## non-crystalline InGaZnO₄ formed by cooling at 3 kelvin per picosecond, In atom (with a share of the trapped electrons; neighbours O at 2.13, 2.15, 2.18 and 2.53 Å; nearest metal In at 2.82 Å; 3.31 Å from the defect) at interstitial H (charge -1; as a hydroxyl; nearest metals In at 2.3 Å, Ga at 2.5 Å, In at 2.5 Å, Ga at 2.8 Å and Zn at 3.0 Å)
r²SCAN ΔSCF results
remark: not checked against measurements; a learned potential made the glass; metals trap two of the electrons, and in HSE06 such forms are almost never as stable as charge +1; without the cell's charged background, about 0.2 eV higher per unit of positive charge
In 3d XPS binding energy shift vs. the mean over In atoms in the defect-free film: -0.55 eV